Simulation summary

orthorhombic TiSe₅ [#63]
functional: PET-MAD-S 1.6+D3(BJ) (machine-learned potential)
bulk modulus B: 28 GPa

rhombohedral NiPtF₆ [#148]
functional: PBEsol
bulk modulus B: 47 GPa

monoclinic HfTi₇B₄N₄ [#8]
functional: PET-OMat-S (machine-learned potential)
bulk modulus B: 219 GPa

hexagonal CsZnP [#187]
functional: BEEF-vdW
bulk modulus B: 32 GPa